First-principles data

Sr2MnMoO6 [I4/m], (100) surface plane, terminated by half a layer of O over half a layer of O and Sr2MnMoO2, from the bulk band edges
functional: r2SCAN+U
ionisation energy: 4.24 eV

SrGa2Se4 [Cccm], (001) surface plane, terminated by half a layer of Sr over Se, from the bulk band edges
functional: HSE06
ionisation energy: 4.74 eV